DFT results

At the rSCAN level, orthorhombic yttrium sesquioxide (Y2O3) (Pccn) shows a calculated energy band gap of 3.64 eV. Measurements on Y2O3 (Ia-3) find a band gap of 5.6 eV (approximate value).
According to LDA, hexagonal Cs2ScAsSe (P-6m2) has a calculated energy band gap of 0.00 eV.
According to LDA, the (10-10) surface of rhombohedral NiFe (R-3m) (film thickness 5.7 Å) has a calculated energy band gap of 0.00 eV.
According to optB88-vdW, a (11-20) film of AlBN2 (thickness ≈ 7 Å, indices referred to the ordered cell, In substituted for the outermost Al) has a calculated energy band gap of 0.70 eV.
At the GGA-PBEsol level, the (11-20) surface of In5PAs4 (R3m) (4.3 Å film) shows a calculated energy band gap of 1.54 eV.
According to HSE, the (0001) surface of alpha-quartz SiO2 (P3221) (9.2 Å film) has a calculated energy band gap of 5.23 eV. Measurements on bulk SiO2 (quartz, P3121) find a band gap of 9.0 eV (approximate).
According to HSEsol, a (110) film of Ge2N2O (~9 Å thick, outermost N replaced by As) has a calculated energy band gap of 0.94 eV.
According to GGA-PBE, the (11-20) surface of Cd2SeTe (P3m1) (9.1 Å film) has a calculated energy band gap of 1.45 eV.
According to GGA-PBE, the (100) surface of alpha-cristobalite-like carbon dioxide (film thickness 4.1 Å) has a calculated energy band gap of 4.79 eV.
According to r²SCAN, a (10-11) film of trinickel disulphide (Ni3S2) (~8 Å thick, outermost Ni replaced by Cr) (remark: doubtful) has a calculated energy band gap of 0.00 eV.
According to HSE06@PBE, the (010) surface of monoclinic Pb2STe (C2/m) (film thickness 4.4 Å) has a calculated energy band gap of 2.07 eV.
According to HSE06@PBE, the (010) surface of orthorhombic GaAlN2 (Pmc21) (film thickness 5.5 Å) has a calculated energy band gap of 3.34 eV.